Computed values

atomic C adlayer on Al/Ir-terminated IrAl(110), A = 1.02 nm² by rev-vdW-DF2 (remark: not checked against measurements; the surface itself rearranges; at best metastable in rev-vdW-DF2; may be far too high, as forms that rebuild the surface were set aside) -> mean formation energy per adsorbate (9.8 per nm², against CH4(g) and H2(g)) 3.12 eV
α-SnO (P4/nmm), Au on Sn's site by HSE06 hybrid DFT -> distance from the Au atom to its nearest neighbour, O (charge -1) 2.91 Å, displacement of the Au atom from the lattice site (charge -1) 0.86 Å
β-Si3N4(0001) with 6.0 NH2/nm² and 6.0 NH/nm², band of the skeletal bend at C bonded to Mo and O (mixed with the skeletal bend at Mo bonded to five C and N; the higher in wavenumber of 2 such; 2 modes per cell) at the reacting site after the step Mo(CO)6 → Mo(CO)5* + CO, simulation cell of 1.5 nm² by r²SCAN+rVV10 (remark: the product may have lower forms) -> share of the named motion in the band 61 %
an isolated pair of neutral Sc and Sn atoms, lowest electronic state found, the interaction energy over the bare nuclei's repulsion by scalar-relativistic r²SCAN (remark: not checked against measurements) -> screening function (0.25 Å apart) 0.178, screening function (0.3 Å apart) 0.140, screening function (0.35 Å apart) 0.110, screening function (0.4 Å apart) 0.0879, screening function (0.45 Å apart) 0.0717, screening function (0.5 Å apart) 0.0595
Li and Si co-doped wurtzite GaN (2.08% and 4.17% of cation sites, respectively), 0 GPa, Ga45Si2LiN48 quasirandom supercell, single configuration, one polar domain by DFT (PBEsol) (remark: the same calculation in r2SCAN+rVV10 missed its lab check) -> piezoelectric constant d33 2.8 pm/V, piezoelectric constant d31 -1.5 pm/V, piezoelectric constant d15 -3.3 pm/V, piezoelectric constant d33,f of a clamped film (along c) 2.04 pm/V
polar orthorhombic (Pca21) HfO2 with Zr on 25% of the cation sites, with the dopants filling adjacent cation planes in turn, normal to the polar phase's c axis, stress-free, Hf24Zr8O64 cell, uniform polarization reversal with the polar and spacer layers swapping roles by DFT (PBEsol) (remark: the same calculation in r2SCAN+rVV10 missed its lab check; another path to the same state is lower; real films switch at far lower fields) -> intrinsic coercive field from the path's steepest slope (forward) 16.9 MV/cm, intrinsic coercive field from the path's steepest slope (backward) 16.8 MV/cm
bare (-111) surface of the monoclinic polymorph of HfO2, ordered monolayer of the thiol C6HF5S (R-SH → RS* + H*, R = pentafluorophenyl, H* on a surface anion), 2.29 × 10¹⁴ molecules/cm², 1 per cell by BEEF-vdW on rev-vdW-DF2 geometries (remark: not checked against measurements) -> reaction energy per molecule (from the uncoated surface and the gas, negative if favourable) -1.60 eV
low-density a-InGaZnO4 (ρ = 5.24 g/cm³), O atom (neighbours Ga at 1.82 Å (which has 4 O), Zn at 2.09 Å (5 O), In at 2.15 Å (4 O); 3.84 Å from the defect) at interstitial H (charge -1; as H on metal; nearest metals In at 1.9 Å, In at 2.1 Å, Ga at 3.1 Å, Zn at 3.3 Å and Zn at 3.5 Å) by r2SCAN meta-GGA (remark: not checked against measurements; a learned potential made the glass; usually not the lowest form at this charge; without the cell's charged background, about 0.2 eV higher per unit of positive charge; with the core hole its sign may differ) -> initial-state O 1s binding-energy shift (relative to its element's mean in the defect-free film) -0.45 eV, initial-state O 1s binding-energy shift (relative to the same atom without the defect) -0.62 eV
TiN (Fm-3m, no. 225), Pt replacing Ti at the peak of the γ-surface path for a 1/2[1-10] displacement on (110) by r2SCAN meta-GGA (remark: not checked against measurements; a lower structure may be missing) -> segregation energy (on the site nearest the fault plane, negative if bound) -2.222 eV, segregation energy (on the lowest site near the fault, negative if bound) -2.762 eV
P42/mnm phase of SnO2 in which hydrogen substitutes for 1.56% of the oxygen atoms (8.6×10²⁰ dopants per cm³), neutral dopants arranged periodically, fixed undoped r2SCAN cell, without spin-orbit interaction by LAK on r²SCAN geometries (remark: not checked against measurements) -> band velocity relative to the undoped band's (corrected for the array's band folding, at the Fermi surface) 0.84, spectral weight kept by the unfolded band (at the Fermi surface) 85 %, share of the band on H (at the Fermi surface) 0.6 %, share of the band on the replaced atom before doping (at the Fermi surface) 0.7 %
organosilicate glass (SiCOH) with one methyl group to each Si (modelled as Si22C22O33H66), reaction Si-CH3 + H2 → Si-H + CH4 of one molecule with one Si-CH3 bond, at one 1.84 Å bond picked as typical, with the attacked Si bonded to 3 O and 1 C, and the leaving C to 3 H and 1 Si at angles of 111°, 111° and 111° to the bond by rev-vdW-DF2 on r²SCAN+rVV10 geometries (remark: not checked against measurements; the glass is a bond-switching model) -> energy of the molecule beside the bond before it reacts (relative to the free gas and the empty glass) -0.12 eV
the reaction Al(CH3)2* → Al(CH3)* + CH3* on Ni(111) by harmonic transition-state theory on RPBE//rev-vdW-DF2 -> log10 of the forward rate constant in s⁻¹ (200 °C) 11.9, log10 of the forward rate constant in s⁻¹ (300 °C) 12.0, log10 of the forward rate constant in s⁻¹ (400 °C) 12.1, log10 of the backward rate constant in s⁻¹ (300 °C, per site at unit coverages) 9.1
B_Al complexed with Sc_Al at the (11-20) wall between 180° domains in wurtzite-structured AlN, armchair polarity inversion boundary, defect pair with q = 0 at (0.333, 0.667, 0) and (-0.667, -0.333, 0) in nonpolar parent coordinates, areal pair density 1/(107 Å²) by r²SCAN on r²SCAN+rVV10 geometries (remark: not checked against measurements) -> binding energy to the wall (positive if they attract) 0.256 eV, size of its energy difference between the two domains 0.000 eV
H3O⁺-assisted aqueous reaction of HF with the low-k SiOCH model cluster Si(CH3)(OH)2-OSi(OH)3 that breaks the Si–O bond, 1 M pre-complexed etchant, +3 explicit H2O, associative route by LC-ωPBE-D3(BJ)/SMD//B3LYP-D4 (remark: this method missed its lab check) -> Gibbs energy of the fourth transition state relative to the separated reactants (Si-O breaks, 25 °C) 49.9 kJ/mol, Gibbs energy of the product complex relative to the separated reactants (25 °C) 18.1 kJ/mol
tetragonal (P42/nmc) Hf0.5Zr0.5O2:Yb with Yb at a cation-site fraction of 12.5% and compensating V_O at an O-site fraction of 3.12%, unstressed, disorder represented by a single Hf14Zr14Yb4O62 quasirandom cell by DFT-LDA (remark: the same calculation in r2SCAN+rVV10 missed its lab check) -> mean static permittivity (at fixed strain) 30.6, lowest principal static permittivity (at fixed strain) 23.8, middle principal static permittivity (at fixed strain) 33.2, highest principal static permittivity (at fixed strain) 34.8
HfSiO4 (I41/amd, no. 141), O vacancy (VO), charge -1, spin 1/2, about Cs symmetry, nucleus: Hf with 7 O at 2.11 to 2.26 Å, 3.36 Å from the atom with the most spin by PBEsol on HSE06 geometries (remark: this charge is never the stable one) -> net spin on the atom (in its Voronoi cell) 0.216 electrons